r2SCAN+U predicts that Fe7Mo3O18 (Cmmm) has a crystal density of 4.82 g/cm3 and an E_compound − E_competing phases of 93 meV per atom.
r2SCAN meta-GGA predicts that a (21-31)-oriented BeMn3Nb3Si2 surface (P-62m, hexagonal) has a surface energy per unit area of 2.51 J/m².
In experiments on FeTe2 (frohbergite, Pnnm), the density is 8.094 g/cm³ (X-ray). rev-vdW-DF2 predicts that FeTe2 (P-3m1) has a crystal density of 7.44 g/cm3, an E_compound − E_competing phases of 120 meV per atom and a Fermi-level density of states of 0.75 per eV per atom.
r2SCAN+rVV10 gives a (110)-oriented TlRb2CsAt4 surface (P4/mmm, tetragonal) a valence band maximum below the vacuum level of 5.00 eV.